Calculated properties

transition-state theory on ωB97M-V//r²SCAN+rVV10 predicts that the reaction benzaldehyde → C7H6O* (in which the surface's O-Si bond parts) on amorphous SiO2 with 4.1 OH per nm² (1.45 nm² cell, gas at 10 Pa) (remark: r2SCAN+rVV10 missed its lab check on sticking probabilities; one patch of a glass that a learned potential made; the slab has a lower form) has an Arrhenius activation energy E_a with the adsorbed state as initial state, T = 250 °C of 2.07 eV, a log k (base 10, k in s⁻¹) for the surface reaction from the adsorbed state at 250 °C of -7.5, a log10 of the back-reaction rate constant in s⁻¹ at 250 °C of -7.6 and a log10 of the reaction probability at 250 °C of -14.4.